Simulation summary

MACE-MPA-0 (machine-learned potential) predicts that NaCsSe (space group F-43m, No. 216) has a ΔH_f of -0.93 eV/atom.
PBE+D3 predicts that Zn₄CdSe₅ (space group I-4m2, No. 119) (remark: doubtful: it includes the strain energy of another functional's geometry) has a ΔH_f of -0.68 eV/atom.
PBEsol predicts that Sc₄ZnMgO₈ (space group F-43m, No. 216) has a ΔH_f of -3.19 eV/atom.
PBEsol predicts that Hf5CN4 (space group R-3m) has a ΔH_f of -1.98 eV/atom.
LDA predicts that SnSi₁₁ (space group P3m1, No. 156) (remark: doubtful: it includes the strain energy of another functional's geometry) has a ΔH_f of 0.07 eV/atom.
PBE+U predicts that CrMnLi₂F₇ (space group Imma, No. 74) has a ΔH_f of -3.01 eV/atom.
MACE-MPA-0 (machine-learned potential) predicts that Sn₃CdO₄ (space group P4mm, No. 99) (remark: doubtful: it includes the strain energy of another functional's geometry) has a ΔH_f of -1.26 eV/atom.
PBEsol predicts that Co₃Fe₅ (space group Im-3m, No. 229) has a ΔH_f of -0.05 eV/atom.
PBE predicts that MgZnNI (space group R3m) has a ΔH_f of -0.26 eV/atom.
PBEsol predicts that SrInH₃ (space group Pm-3m, No. 221) has a ΔH_f of 0.00 eV/atom.
MACE-MPA-0 (machine-learned potential) predicts that Al₃Cu₂Pt (space group Fmm2, No. 42) has a ΔH_f of -0.33 eV/atom.
PBE gives Fe₂SSe (space group C222, No. 21) a ΔH_f of -0.20 eV/atom.